DFT results

Crystal  Space group  System  Method  Remark  Result
SrCaHf2O6  Imm2  In substituting for Hf, 1 in 6  CAM-B3LYP  doubtful: the run may have ended in a false, metastable or unconverged electronic or spin state  computed widest DOS gap near the Fermi level EF 6.004 eV; computed HOMO-LUMO energy gap ΔEHL 0.000 eV; largest atomic spin magnetic moment 0.283 μB
tetragonal intermetallic SrRhGa3  I4mm, No. 107  (100)-oriented surface, 8.7 Å thin film  r²SCAN+SOC  -  workfunction 3.40 eV
Al3PO7  R3m  neutral O vacancy (2-fold site), 33-atom cell, from the pure elements  MACE-MPA-0 (machine-learned potential)  -  E_f 4.99 eV
Pd3In  P63/mmc  (0001) surface, 15.9 Å film  LDA  doubtful  workfunction 5.14 eV
orthorhombic KNaC2 (potassium sodium carbide)  Pnma, No. 62  Rb incorporated on the K sublattice, on 1 of 8 sublattice sites  r2SCAN  -  substitution energy E_sub 0.13 eV
rhombohedral Ba2SrNb2O8 (barium strontium niobium oxide)  R-3m, No. 166  -  MS2  doubtful: it includes the strain energy of another functional's geometry  E_form -2.93 eV per atom
tetragonal intermetallic TiNb  P4/mmm, No. 123  (110)-oriented surface, 12.1 Å thin film  r²SCAN+SOC  -  workfunction 4.66 eV
MgBe2N2  P-3m1  (10-11) surface, 6.8 Å film  r²SCAN+D3(BJ)-ATM  -  surface formation energy 1.45 J m-2
tetragonal Be2CuGaSe4 (beryllium copper gallium selenide)  I-42m, No. 121  Mg incorporated on the Cu sublattice, on 1 of 4 sublattice sites  HSE06  -  computed widest DOS gap near the Fermi level EF 2.253 eV; computed HOMO-LUMO energy gap ΔEHL 0.000 eV
YTl2BiS4  P2/m  neutral S-on-Bi antisite, 32-atom cell, from the pure elements  r2SCAN  -  E_f 2.86 eV
orthorhombic Cu2MgSiS4  Pmn21, No. 31  Ta incorporated on the Cu sublattice, on 1 of 8 sublattice sites  LDA  -  net spin magnetisation per cell 1.921 μB; largest atomic spin magnetic moment 0.778 μB
trigonal ZnCdBa2O2S2  P3m1, No. 156  (11-20)-oriented surface, 6.1 Å thin film  r²SCAN+rVV10  -  VBM depth below vacuum 4.70 eV